First-principles data

crystal	space group	theory	result
Ti-Mn-Rh-Zn compound TiMnRh4Zn2	P4/mmm, no. 123	DFT-r2SCAN	mean Bader basin volume (Ti) 8.9 Å³; mean Bader basin volume (Mn) 10.2 Å³; mean Bader basin volume (Rh) 17.1 Å³; mean Bader basin volume (Zn) 10.9 Å³
lithium protactinium bromide (LiPaBr4)	C2/m, no. 12	r2SCAN+rVV10	energy above hull 62 meV/atom; cohesive energy 4.01 eV/atom; density 5.20 g/cm³; formation energy with spin-orbit coupling -1.594 eV/atom
cesium sodium uranium chloride (CsNaUCl6)	P-31c, no. 163	r2SCAN+U	band centre from the valence band top (filled shells, Cl 3p) -2.31 eV
Ba-Mg-Au compound Ba6MgAu2	Immm, no. 71	DFT-r2SCAN	nearest neighbours (Au–Au) 3.05 Å; nearest neighbours (Ba–Au) 3.30 Å; nearest neighbours (Ba–Mg) 3.67 Å
CaRh6SbAs3	P-6m2	DFT-r2SCAN	interband ε2 (3 eV) 13; interband ε2 (5 eV) 7.5
Sc-Pd-Zn-Al compound ScPdZnAl	F-43m, no. 216	DFT-r2SCAN	bulk modulus 119 GPa
Ca-Al-Sn compound CaAlSn	P63/mmc, no. 194	DFT-r2SCAN	width of hyperbolic range 0.00 eV; mean interband ε2 from 800 to 2500 nm 5.8
Rb2CaCl3F	Immm, no. 71	r2SCAN+rVV10	distance to the next valence band 0.02 eV
BaBeSiO4	Cm, no. 8	r2SCAN shifted to the HSE06 gap	onset of direct absorption at 1 per μm 7.30 eV; calculated onset above band gap 0.97 eV; onset of direct absorption at 10 per μm 7.73 eV; direct absorption at 589 nm 0.00 per μm; efficiency of an ideal solar cell 0.5 μm thick by direct absorption 0.0 %
stannite Cu2ZnGeS4	I-42m, no. 121	DFT-r2SCAN	distance to the next valence band 0.00 eV
Hf-Ti-Pd compound Hf2TiPd	P4/mmm, no. 123	DFT-r2SCAN	states at the Fermi level 0.74 per eV per atom
HoWO4Cl	C2/m, no. 12	DFT-r2SCAN	elastic constant (C46) 6.7 GPa
vanadium chromium iron germanide (VCrFeGe)	F-43m, no. 216	DFT-r2SCAN	plasma frequency 2.76 eV; rms Fermi velocity 2.65 ×10⁵ m/s; resistivity times mean free path 18.1 ×10⁻¹⁶ Ω m²; spin polarisation of current -100 %
ordered W0.75Mo0.25S2	P-6m2, no. 187	r2SCAN+rVV10	shear modulus 42.2 GPa; Young's modulus 103 GPa; Poisson ratio 0.21; density 6.91 g/cm³; hydrostatic bulk modulus 40.8 GPa; universal anisotropy index 6.1
magnesium nickel plutonium oxide (MgNiPuO6)	C2/c, no. 15	r2SCAN+U	electrons per atom (filled shells, O 2p) 4.7; band centre from the valence band top (filled shells, O 2p) -2.72 eV
KLaSi(CN2)4	P21212, no. 18	DFT-r2SCAN	electrons per atom (filled shells, Si 3p) 1.3; band centre from the valence band top (filled shells, Si 3p) -6.36 eV; electrons per atom (filled shells, C 2p) 2.0; band centre from the valence band top (filled shells, C 2p) -4.46 eV; electrons per atom (filled shells, N 2p) 4.0; band centre from the valence band top (filled shells, N 2p) -3.16 eV